Compound; Space group; System; Theory; Remark; Result
cubic GaAs; -; Nb at the Ga position, each chemical potential set to the energy per atom of the pure element; r2SCAN with HSE06 band edges; not checked against measurements; "formation energy for EF in the middle of the band gap 1.69 eV; favored charge state for the Fermi level at the gap center 0.00 e"
rutile (TiO₂); -; H at an interstitial site, each chemical potential set to the energy per atom of the pure element; r2SCAN with HSE06 band edges; not checked against measurements; "formation energy for EF in the middle of the band gap -0.98 eV; favored charge state for the Fermi level at the gap center 1 e"
tetragonal BaTiO₃; P4mm; B at an interstitial site, each chemical potential set to the energy per atom of the pure element; r2SCAN with HSE06 band edges; "the perfect host is probably unstable at 0 K; a lower state may be missing; not checked against measurements"; "formation energy for EF in the middle of the band gap -2.31 eV; favored charge state for the Fermi level at the gap center 3 e"
monoclinic HfO₂; P2₁/c; H at the O position, 4e Wyckoff site, 3 Hf + 1 O neighbours, mean distance 2.19 Å, chemical potentials set to the elemental phases; HSE06; not checked against measurements; "formation energy for EF in the middle of the band gap 3.80 eV; favored charge state for the Fermi level at the gap center 1 e; formation energy at the VBM for charge state +1 0.95 eV; formation energy at the VBM for charge state 0 6.22 eV; formation energy at the VBM for charge state -1 11.63 eV"
2H-WS2; P63/mmc; interstitial Ag, with the pure elements as reservoirs; r2SCAN+rVV10 with HSE06 band edges; "a lower state may be missing; not checked against measurements"; "formation energy for EF in the middle of the band gap 2.13 eV; favored charge state for the Fermi level at the gap center 1 e"
B3 AlAs; -; Mg at the Al position, each chemical potential set to the energy per atom of the pure element; rev-vdW-DF2 with HSE06 band edges; not checked against measurements; "formation energy for EF in the middle of the band gap 0.45 eV; favored charge state for the Fermi level at the gap center -1 e"
rhombohedral YOF; R-3m; C on F's site, with the pure elements as reservoirs; HSE06; not checked against measurements; "formation energy for EF in the middle of the band gap 10.04 eV; favored charge state for the Fermi level at the gap center 3 e; formation energy at the VBM for charge state +3 0.10 eV; formation energy at the VBM for charge state +1 6.92 eV; formation energy at the VBM for charge state -1 14.86 eV; formation energy at the VBM for charge state -2 19.31 eV"
Zn₂SnO₄; P4₁22; Br at the O position, Wyckoff site 8d, coordinated by 3 Zn and 1 Sn at an average distance of 2.04 Å, chemical potentials fixed at their pure-element values; r2SCAN with HSE06 band edges; "not converged with the cell's size; not checked against measurements"; "formation energy for EF in the middle of the band gap 2.20 eV; favored charge state for the Fermi level at the gap center 1 e"
fluorite CaF₂; -; Si at the F position, each chemical potential set to the energy per atom of the pure element; rev-vdW-DF2 with HSE06 band edges; "an unsure finite-size correction; not checked against measurements"; "formation energy for EF in the middle of the band gap 8.61 eV; favored charge state for the Fermi level at the gap center 3 e"
WO₃; P2₁/c; Ti at an interstitial site, each chemical potential set to the energy per atom of the pure element; HSE06; "a lower state may be missing; a hybrid suits this metal reservoir poorly; not checked against measurements"; "formation energy for EF in the middle of the band gap -8.70 eV; favored charge state for the Fermi level at the gap center 4 e; formation energy at the VBM for charge state +4 -14.93 eV; formation energy at the VBM for charge state +3 -12.00 eV"
B-Ta₂O₅; -; Ti at the Ta position, each chemical potential set to the energy per atom of the pure element; rev-vdW-DF2 with HSE06 band edges; not checked against measurements; "formation energy for EF in the middle of the band gap 0.69 eV; favored charge state for the Fermi level at the gap center -1 e"
2H-MoS₂; P6₃/mmc; vanadium at the Mo position, each chemical potential set to the energy per atom of the pure element; HSE06; "a hybrid suits this metal reservoir poorly; not checked against measurements"; "formation energy for EF in the middle of the band gap -0.59 eV; favored charge state for the Fermi level at the gap center -1 e; formation energy at the VBM for charge state 0 -0.03 eV; formation energy at the VBM for charge state -1 0.14 eV"
sinoite (Si₂ON₂); -; W at an interstitial site, each chemical potential set to the energy per atom of the pure element; r2SCAN with HSE06 band edges; "a lower state may be missing; not checked against measurements"; "formation energy for EF in the middle of the band gap 7.81 eV; favored charge state for the Fermi level at the gap center 0.00 e"
4H-SiC; P6₃mc; Mg at an interstitial site, each chemical potential set to the energy per atom of the pure element; rev-vdW-DF2 with HSE06 band edges; "a lower state may be missing; not checked against measurements"; "formation energy for EF in the middle of the band gap 5.28 eV; favored charge state for the Fermi level at the gap center 2 e"
2H-WSe₂; P6₃/mmc; As at an interstitial site, each chemical potential set to the energy per atom of the pure element; r2SCAN+rVV10 with HSE06 band edges; "a lower state may be missing; not checked against measurements"; "formation energy for EF in the middle of the band gap 3.97 eV; favored charge state for the Fermi level at the gap center -1 e"
rhombohedral LaAlO₃; R3̄c; H at an interstitial site, each chemical potential set to the energy per atom of the pure element; rev-vdW-DF2 with HSE06 band edges; "a lower state may be missing; not checked against measurements"; "formation energy for EF in the middle of the band gap 1.20 eV; favored charge state for the Fermi level at the gap center 1 e"